Simulation summary

With DFT (r2SCAN), we obtain for pyrite-type RhTe₂ a formation energy per atom of -0.43 eV/atom. Calculations on YCuS2 (P212121) with DFT (r2SCAN) yield a formation energy per atom of -1.55 eV/atom. With DFT (r2SCAN), we obtain for Y6MgSi2S14 (P3) a formation energy per atom of -1.93 eV/atom. With DFT (r2SCAN), we obtain for Li₁₄P₂O₃N₆ (P3̄) a formation energy per atom of -1.29 eV/atom. Calculations on PbTe₂ (Pa3̄) with r²SCAN+rVV10 yield a formation energy per atom of -0.26 eV/atom. Calculations on AuNa₅O₄ (C2/m) with DFT (r2SCAN) yield a formation energy per atom of -1.26 eV/atom. With r²SCAN+U, we obtain for BaMoF6 (P-1) a formation energy per atom of -3.37 eV/atom. Calculations on Sr2Pd3Sn4Ge (P-4m2) with DFT (r2SCAN) yield a formation energy per atom of -0.63 eV/atom. Calculations on Ba₃P₄O₁₃ (P1̄) with DFT (r2SCAN) yield a formation energy per atom of -2.89 eV/atom. Calculations on Ti₄GaN₃ (P6₃/mmc) with DFT (r2SCAN) yield a formation energy per atom of -1.65 eV/atom. Calculations on Ti₄La₂O₁₁ (C2/c) with DFT (r2SCAN) yield a formation energy per atom of -3.54 eV/atom. Calculations on CaV5O7 (P21/c) with r²SCAN+U yield a formation energy per atom of -2.48 eV/atom. With r²SCAN+U, we obtain for La2ScVO6 (P21/c) a formation energy per atom of -3.59 eV/atom. With r²SCAN+U, we obtain for Ce₃B₂O₆Cl₃ (P6₃/m) a formation energy per atom of -3.22 eV/atom. With r²SCAN+U+rVV10, we obtain for CrIn₂F₅ (P1̄) a formation energy per atom of -2.45 eV/atom. Calculations on Eu2VO4 (C2/m) with r²SCAN+U yield a formation energy per atom of -3.10 eV/atom. With r²SCAN+rVV10, we obtain for V₂Ba₃Se₈ (R3̄m) a formation energy per atom of -1.51 eV/atom. Calculations on K2NaFeO3 (Cmme) with r²SCAN+U yield a formation energy per atom of -1.69 eV/atom.